DFT results

* intermetallic TaWCo$_6$ [P4/mmm, No. 123]: PBEsol density of states within about 0.4 eV of the Fermi level 0.902 states/eV per atom
* ruthenium nickel silicide RuNiSi$_2$ [P4/mmm, No. 123]: PBE theoretical band gap 0.00 eV
* In2PSb [R-3m], (11-20) surface, 4.0 Å film: PBEsol (remark: doubtful) density of states within about 0.2 eV of the Fermi level 0.303 states/eV per atom
* intermetallic Li$_3$Bi [P6$_3$/mmc, No. 194], (0001)-oriented surface, film 17.0 angstroms in thickness: PBE+D3(BJ) ionization energy 2.73 eV; vs measured: Li3Bi (Fm-3m): ionisation energy = 3.6 eV (photoemissive threshold)
* PtF4 [Fdd2], (110) surface, 10.1 Å film: PBE mean distance to the nearest neighbour 1.924 Å, distance between the film's outermost nuclei 9.601 Å, shortest distance between two atoms 1.875 Å
* gallium scandium aluminum oxide GaScAl$_2$O$_6$ [R3, No. 146]: SevenNet-l3i5 (machine-learned potential) energy of formation -2.81 eV/atom
* FeCoNi [P3m1], (11-20) surface, 3.8 Å film: PBE density of states within about 0.2 eV of the Fermi level 1.286 states/eV per atom, spin polarisation near the Fermi level -73.72 %, largest spin moment on one atom 2.895 μB
* K$_9$Te$_3$H$_2$F [P$\bar{3}$m1, No. 164]: PBE0 (remark: doubtful: it includes the strain energy of another functional's geometry) energy of mixing from K3TeF and K3TeH in the Pm-3m structure -0.312 meV/atom